First-principles data

ZnGeTe2 [P4/mmm] by PET-OMat-S (machine-learned potential) -> elastic tensor component C44 21.67 GPa, isotropic Poisson ratio (VRH) 0.256, longitudinal wave velocity of the polycrystalline aggregate 3.556 km s⁻¹, shear sound speed (polycrystalline) 2.037 km s⁻¹, ΘD (elastic) 228.8 K
face-centered cubic Pt by DFT-PBEsol -> elastic tensor component C44 81.09 GPa [measured: C44 76.5 GPa (fcc)]
Sn2InN [P63/mmc] by MACE-MPA-0 (machine-learned potential) -> elastic tensor component C44 7.46 GPa
SnPtAlLi [F-43m], on the lattice of LiMgPtSn by DFT-PBEsol -> elastic tensor component C44 23.70 GPa, isotropic Poisson ratio (VRH) 0.412, longitudinal wave velocity of the polycrystalline aggregate 3.648 km s⁻¹, shear sound speed (polycrystalline) 1.409 km s⁻¹, ΘD (elastic) 186.9 K
beta-brass (ZnCu) [Pm-3m] by DFT-r2SCAN -> elastic tensor component C44 96.34 GPa, isotropic Poisson ratio (VRH) 0.366 [measured: C44 82.4 GPa (bcc, single crystal, ordered), Poisson's ratio 0.356 (298 K, adiabatic, Hill average of single-crystal elastic constants, ultrasonic)]
SnPb3Se4 [P4/mmm] by SevenNet-0 (machine-learned potential) -> elastic tensor component C44 9.50 GPa, isotropic Poisson ratio (VRH) 0.307, longitudinal wave velocity of the polycrystalline aggregate 2.987 km s⁻¹, shear sound speed (polycrystalline) 1.577 km s⁻¹, ΘD (elastic) 169.8 K
Al5In2P7 [R3m] by PET-OMAD-S (machine-learned potential) -> elastic tensor component C44 31.81 GPa, isotropic Poisson ratio (VRH) 0.293, Vickers hardness predicted by an empirical model 5.567 GPa, longitudinal wave velocity of the polycrystalline aggregate 6.311 km s⁻¹, shear sound speed (polycrystalline) 3.413 km s⁻¹, ΘD (elastic) 406.0 K
VSi3C4 [P3m1] by PET-OMAD-S (machine-learned potential) -> elastic tensor component C44 86.17 GPa, isotropic Poisson ratio (VRH) 0.256, longitudinal wave velocity of the polycrystalline aggregate 10.21 km s⁻¹, shear sound speed (polycrystalline) 5.846 km s⁻¹, ΘD (elastic) 880.8 K
Ga3In2N5 [R3m] by GFN1-xTB (tight binding) -> elastic tensor component C44 36.79 GPa
V3PtZn8 [P4/mmm] by MACE-MPA-0 (machine-learned potential) (remark: not the ground state) -> elastic tensor component C44 86.61 GPa
NiCoZrSi2 [I-4m2] by PET-OMat-S (machine-learned potential) -> elastic tensor component C44 94.46 GPa
InP [P63mc], on the lattice of InAs by CHGNet 0.3.0 (machine-learned potential) -> elastic tensor component C44 14.06 GPa, isotropic Poisson ratio (VRH) 0.311, longitudinal wave velocity of the polycrystalline aggregate 3.485 km s⁻¹, shear sound speed (polycrystalline) 1.825 km s⁻¹, ΘD (elastic) 196.1 K [measured: unstrained InP (F-43m): Poisson's ratio 0.36, longitudinal speed of sound 5.16 km/s, transverse speed of sound 3.1 km/s, Debye temperature 422 K (300 K, calorimetric)]